gaseous InMe(AsH3), name: (arsine)(methyl)indium | binary-encounter-Bethe (BEB) theory on Hartree-Fock orbitals with an ωB97M-V threshold (remark: this method missed its lab check) | peak total electron-impact ionization cross section 13.1 Å²
amorphous In-Ga-O with In:Ga = 3:1, O atom (bonded to 4 In; 3.48 Å from the defect) at an O vacancy holding one H (charge -1; as H on metal; the missing O was bonded to 4 In; nearest metals In at 2.0 Å, In at 2.3 Å, In at 2.3 Å, In at 2.3 Å and In at 3.6 Å) | r²SCAN (remark: such values missed their lab check; a learned potential made the glass; it may ionize in a larger cell; metals trap two of the electrons, and in HSE06 such forms are almost never as stable as charge +1) | quadrupole coupling C_Q of ¹⁷O -2.41 MHz | field-gradient asymmetry η 0.25
I-covered Ru(10-10) at a coverage of 13.1 I atoms/nm², starting from the clean surface, periodic surface cell, 0.92 nm² in area | r2SCAN+rVV10 (remark: a rebuilt layer, which a real surface needn't reach; from a provisional projection; its electronic state is in doubt; r2SCAN+rVV10's magnetism here may be an artefact) | mean ICOHP of the intact back bonds to Ru before the modification (surface Ru bonded to 2 I of the added atoms) -1.65 eV | mean ICOHP of the intact back bonds to Ru after the modification (surface Ru bonded to 2 I of the added atoms) -1.54 eV
Zn adatom/4H-SiC(0001):H (one H on each outermost Si) | rev-vdW-DF2 (remark: the same calculation in r2SCAN+rVV10 missed its lab check on metal adatoms) | adsorption energy from the free atom (negative if bound) -0.098 eV
dissociation step *Ir(CH2CHCH2)3 → *Ir(CH2CHCH2)2 + *CH2CHCH2 on O/Ir(111) with 7.4 O atoms per nm² already on the surface, slab area 1.61 × 10⁻¹⁴ cm² per cell | rev-vdW-DF2 | Ir-C distance in the transition state (breaking bond) 2.51 Å | magnitude of the transition state's imaginary frequency (rigid slab) 47 cm-1 | net Bader charge on the adsorbate in the transition state 0.67 e | zero-point correction to the forward barrier -0.04 eV
amorphous Ga-Zn oxide (Ga:Zn = 1:1), O atom (of a hydroxyl; neighbours Zn at 1.95 Å (which has 4 O), Zn at 1.95 Å (4 O), Zn at 2.35 Å (4 O); H at 0.970 Å; 0.97 Å from the defect) at interstitial H (charge +1; as a hydroxyl; nearest metals Zn at 2.3 Å, Zn at 2.4 Å, Zn at 2.5 Å, Zn at 2.8 Å and Zn at 3.2 Å), 1 eV broadening, energy scale calibrated to ZnO's measured peak | r2SCAN with half a core hole (remark: not checked against measurements; a learned potential made the glass) | peak cross-section of the O K-edge absorption (1st of 3 peaks) 1.42 Mb | peak cross-section of the O K-edge absorption (2nd of 3 peaks) 0.44 Mb | peak cross-section of the O K-edge absorption (3rd of 3 peaks) 0.57 Mb
reaction Sc(Me-amd)Cp2(g) + 4 Al(CH3)3(g) → Al3Sc(s) + AlCp(g) + 19/2 C2H4(g) + 2 HCN(g) + 5 H2(g), Me-amd: N,N'-dimethylacetamidinate | ωB97M(2) with measured sublimation enthalpies and rev-vdW-DF2's formation energy of the solid (remark: the same calculation in ωB97M-V missed its lab check) | reaction enthalpy at 298 K 12.51 eV
wurtzite AlN (space group P63mc), Sc on Al's site next to interstitial H, net spin 1 μB at charge 0 and 0 μB at charge -1 | DD-r2SCAN (remark: one charge is never the lowest (negative U)) | transition level above valence band (0/-1) 2.54 eV | transition level below conduction band (0/-1) 4.11 eV
tetragonal Ti2N (space group P42/mnm, no. 136), V dissolved, chemical potentials bounded by the elemental phases or spontaneous vacancy formation, competing compounds not considered | r²SCAN (remark: not checked against measurements) | equilibrium activation energy of diffusion as an interstitial, from its most stable site (Ti-rich) 4.44 eV | equilibrium activation energy of diffusion as an interstitial, from its most stable site (N-rich) 6.64 eV
rutile TiO2, clean (110) surface, ordered monolayer of the thiol C6H6S (R-SH → RS* + H*, R = phenyl, H* on a surface anion), 3.49 molecules per square nanometre, with 2 in the computational cell | rev-vdW-DF2 (remark: sensitive to the slab's thickness; protons moved, so the layer isn't quite the equation's product) | mean number of bonds to the surface 1 per molecule | mean bond length from the molecule's S to the surface's Ti 2.65 Å
bare (010) surface of β-Ga2O3, reaction GaCl3* + PEt3(g) → GaCl3(PEt3)* at a top Ga atom (originally bonded to 3 O), periodic surface cell, 1.37 nm² in area | HSE06-D3(BJ)//r2SCAN+rVV10 (remark: not checked against measurements; a state may be metastable; the surface is metastable, as it has a lower form) | reaction energy of the ligand's uptake -1.29 eV
SiI3CH3* → SiI2CH3* + I* on Si/Ti-terminated Ti5Si3(0001) | optB88-vdW//rev-vdW-DF2 (remark: the same calculation in rev-vdW-DF2 missed its lab check; the program warned about an electronic state; it probably has a faster way to split; DFT didn't follow the whole path) | activation barrier from the adsorbed reactant 0.19 eV | energy of the transition state relative to the gas-phase reactant -1.65 eV
initially bare TiN(111), ending in Ti, then modified (N replaced by 3 Cl: 3.2 per nm²), recoil ejection of Cl from the surface, outermost surface Cl, 3-fold coordinated to Ti, one run after a 5.047 eV kick straight out along the normal, lateral cell area 0.93 nm², 0 K | r2SCAN molecular dynamics | rise of the Cl (at 107.48 fs) 3.52 Å
clean β2(2×4) reconstruction of GaAs(001), reaction Sb(CH3)3(g) → Sb(CH3)2* + CH3* (dissociative adsorption) at the two atoms of one dimer (bare As and bare As), at a top dimer, A_cell = 2.55 nm² | transition-state theory on r2SCAN+rVV10 (remark: this method missed its lab check on barriers; a higher saddle may lie on the way; the adsorbed state is at another site) | log10 of the rate constant of crossing the barrier in s⁻¹ (from the adsorbed state, 400 °C) -10.3 | log10 of the rate constant of crossing the barrier in s⁻¹ (from the adsorbed state, 550 °C) -6.0 | log10 of the rate constant of crossing the barrier in s⁻¹ (from the adsorbed state, 700 °C) -3.1
the gas-phase dissociative electron attachment e⁻ + GaMe3(thf) → GaMe2(thf)⁻ (as loosely held pieces) + CH3, thf: tetrahydrofuran | r2SCAN-D4//ωB97X-D3(BJ) (remark: not checked against measurements) | thermochemical threshold energy at 0 K 2.46 eV
bare Ge(100), with buckled dimers (p(2×2)), In atom (in C2H6In; bonded to 2 C, and to 2 Ge of the surface) of the adsorbed product of the step InMe3 → InMe2* + Me*, coverage 0.78 per nm² | HSE06 ΔSCF on r2SCAN+rVV10 geometries (remark: its lab check passed, but had no case like this; its calibration, in a metal, may not carry over; the product may have lower forms) | core-level In 3d5/2 binding energy (from the vacuum level of the adsorbate-free surface, calibrated to one measured line) 448.54 eV
surface reaction N2O_ads → N2_ads + O_ads on Mo(110) with 4.5 × 10¹⁴ cm⁻² of preadsorbed N(CH3)2, slab area 1.12 × 10⁻¹⁴ cm² per cell | harmonic transition-state theory on r2SCAN+rVV10//rev-vdW-DF2 (remark: the same calculation in rev-vdW-DF2 missed its lab check on clean surfaces' barriers; the barrier may be far too high, as the path may not begin at the reactant's lowest pose; the barrier may be far too high, as the top wasn't joined to the reactant; no saddle, as the path falls straight to the products) | log10 of the backward rate constant in s⁻¹ (300 °C, per site at unit coverages) -22.1
ZrHfO4 (space group Pc, no. 7), Pt_Hf, polar orthorhombic phase, Hf and Zr in alternate (001) planes, charge -1, spin 1/2, about C1 symmetry, nucleus: Pt with 5 O at 2.02 to 2.20 Å, part of the defect and with the most spin | HSE (remark: transition-metal guests' couplings missed their lab check; the orbital term is left out, and may be large) | axial ¹⁹⁵Pt hyperfine coupling b (A∥ = a + 2b) 231 MHz
perovskite SrZrO3 with 1 Zr replaced by Al and 1 O by F in a supercell of 8 formula units, minimum-energy configuration among those sampled, fully optimized, P1 symmetry, a ≤ b ≤ c in pseudocubic notation, monodomain, clamped-cell response at 0 K | r2SCAN+rVV10 with PBEsol's Born charges and ε∞ (remark: this method missed its lab check; the cell is polar, so this may be a frozen ferroelectric's response) | mean static permittivity 33.4 | static permittivity along a 32.3 | static permittivity along b 31.3 | static permittivity along c 36.6
B3 AlAs, Be_Al–Si_Al, charge 0, Cs symmetry, local vibrational mode: the 2nd highest of 3 | r²SCAN | share of the mode's kinetic energy (on the defect's Be) 0.87 | angle of the motion from a ⟨100⟩ direction (for the defect's Be) 18 degrees
rutile SnO2 (space group P42/mnm, no. 136), Os_Sn, charge +3, spin 1/2, about D2h symmetry, nucleus: Os with 6 O at 1.85 to 1.89 Å, part of the defect and with the most spin | DD-PBE0 on HSE06 geometries | net spin on the atom (in its Voronoi cell) 0.672 electrons
the first transition state in the aqueous oxidation of the Ge-Si bond of Ge(SiH3)(OH)2-SiH3 (a cluster model of SiGe) by HO2⁻, 2 further explicit waters, etchant at 1 mol/L, multistep oxidation; at this point: Si-O forms | ωB97M-V/SMD//B3LYP-D4 | Ge-Si Wiberg bond order (bond to the leaving group) 0.92 | intrinsic atomic orbital charge on the central Ge 0.84 e | intrinsic atomic orbital charge on the leaving Si 0.42 e
Ta (space group Im-3m), Y migration by the vacancy mechanism, on Ta's site, paired with a vacancy of Ta | RPBE on r2SCAN geometries (remark: not checked against measurements) | migration barrier (in all three dimensions) 0.94 eV | top of the highest hop in which the guest moves (above the lowest guest-vacancy pair) 0.19 eV
NiCp(NO) adsorbed on Ni-terminated δ-Ni2Si(100) (axes b < a < c) precovered with 5.7 CH3 per nm², slab area 1.05 × 10⁻¹⁴ cm² per cell | optB88-vdW//rev-vdW-DF2 (remark: the same calculation in rev-vdW-DF2 missed its lab check on clean surfaces; the layer rearranges into a higher form than its reference, and a lower one may exist) | adsorption energy (negative if bound) -1.73 eV